compound  case  theory  remark  result
(benzene)(1,3-cyclohexadiene)ruthenium adsorbed on amorphous SiO2 with 4.1 OH per nm²  associative (non-dissociative) adsorption at 0.69 nm⁻²  RPBE-D3//r2SCAN+rVV10  the same calculation in r2SCAN+rVV10 missed its lab check; one small patch, and a learned potential made the glass; the surface is metastable, as it has a lower form  adsorption energy (negative if bound) -1.05 eV
atomic Cl adsorbed on hydroxylated monoclinic HfO2(-111), with 2.3 terminal OH and 2.3 bridging OH per nm²  surface coverage 0.76 /nm²  ωB97M-V//r2SCAN+rVV10  not checked against measurements  adsorption energy (negative if bound) -0.91 eV; adsorption energy (against half a free Cl2 molecule) 0.34 eV
SiH2(NEt2)2 adsorbed on Si(111), with one H on each top Si atom  coverage 0.65 per nm², intact  RPBE-D3//r2SCAN+rVV10  not checked against measurements  adsorption energy (negative if bound) -0.54 eV
EtOH adsorbed on amorphous Al2O3 with 7.2 F per nm²  associative (non-dissociative) adsorption at 0.90 nm⁻²  rev-vdW-DF2//r2SCAN+rVV10  not checked against measurements; one small patch, and a learned potential made the glass; the surface is metastable, as it has a lower form  adsorption energy (negative if bound) -1.56 eV